tetragonal Hf1 O8 Ti1 Zr2 (I-42m) / MACE-MPA-0 (machine-learned potential) / E_f: -3.47 eV/atom
RhAsI (P3m1), Se substituting for As, 1 in 9 / rev-vdW-DF2 (remark: doubtful: it includes the strain energy of another functional's geometry) / substitution energy E_sub: -0.46 eV
trigonal Br1 Ge1 I1 (P3m1), neutral I antisite on the Ge site (I_Ge), 27 atoms per supercell, pure elements as reference / DFT-LDA (remark: doubtful: it includes the strain energy of another functional's geometry) / energy of formation: 1.57 eV
orthorhombic Nb1 Se8 W3 (Pmm2), neutral Nb antisite on the Se site (Nb_Se) (site 2 of 4), supercell of 24 atoms / DFT-LDA / density of states within about 0.4 eV of the Fermi energy: 0.204 states/eV per atom
monoclinic F6 K5 Rb1 (C2/m) / PET-MAD-S 1.6+D3(BJ) (machine-learned potential) / average volume per atom: 19.0 A^3/atom
6H-zinc sulfide, (10-10) surface plane, 4.4 Å thick film / GGA-PBE / EA: 4.24 eV [measured: ZnS (zincblende, F-43m): electron affinity 3.9 eV]
trigonal Mn3 Se2 Te1 (P-3m1) / GGA-PBEsol / maximum local spin moment: 3.985 μB
orthorhombic NiGe (Pnma), (100) surface, 5.3 Å film / GGA-PBEsol / density of states within about 0.2 eV of the Fermi energy: 0.523 states/eV per atom
t-zirconia, (100) surface plane, 9.0 Å thick film / BLYP / ionisation energy: 4.95 eV
monoclinic Hf1 S4 Ti1 (Pc), (010) surface plane, 6.2 Å thick film / revPBE / EA: 5.18 eV
cubic Al16 Pt7 Ti6 (Fm-3m) / GGA-PBE / density of states within about 0.4 eV of the Fermi energy: 0.347 states/eV per atom
monoclinic Al5 As1 In2 P2 Sb4 (Cm) / GGA-PBEsol / average bond length from Sb to its 4 closest atoms: 2.687 Å / average bond length from P to its 4 closest atoms: 2.470 Å
GaTe (gallium telluride), neutral Ga vacancy (V_Ga) in a sheet, in-plane biaxial strain ε = +2.4%, 36-atom cell, Te-rich limit / DFT-LDA (remark: doubtful: it includes the strain energy of another functional's geometry) / energy of formation: 2.23 eV
NiFe, (101) film, about 10 Å thick ({111} on the underlying cubic axes), with Mn for the outermost Fe / GGA-PBE / total magnetic moment per atom: 1.84 μ_B/atom
PbMnI4 (R-3m), Cl substituting for I (next to 3 Mn), 1 in 16 / DFT-LDA (remark: doubtful: it includes the strain energy of another functional's geometry) / substitution energy E_sub: -0.42 eV
trigonal Ge1 Si1 (P-3m1) / GGA-PBE / unit cell dimension a: 3.950 Å / unit-cell edge length c: 6.529 Å
tetragonal C2 Nb1 Ta1 (P4/mmm), (110) surface plane, 8.9 Å thick film / GGA-PBE / vacuum work function: 3.62 eV
trigonal C1 Ge1 Si2 (P3m1), (11-20) surface plane, 3.4 Å thick film / GGA-PBE / density of states within about 0.2 eV of the Fermi energy: 0.109 states/eV per atom
ScInO3 (R-3), (0001) surface, 9.5 Å film / DFT-LDA / specific surface energy: 1.41 J m⁻²
Hf2TiC3 (P-3m1) / DFT-LDA / density of states within about 0.4 eV of the Fermi energy: 0.158 states/eV per atom
trigonal Nb1 S1 Se3 Ta1 (P3m1), neutral S vacancy (V_S), 24 atoms per supercell, pure elements as reference / PBE+D3(BJ) / energy of formation: 3.10 eV
zinc-blende AlP (F-43m) / GGA-PBEsol / average volume per atom: 20.4 A^3/atom
rhombohedral Pt1 S6 Se2 Sn3 (R-3m) / GGA-PBE (remark: doubtful: it includes the strain energy of another functional's geometry) / ΔH_mix relative to Sn3PtS8 (R-3m) and Sn3PtSe8 (R-3m): 9.399 meV/atom
monoclinic Pb6 S1 Se3 Te2 (Cm) / WC (remark: doubtful: it includes the strain energy of another functional's geometry) / E_f: -0.40 eV/atom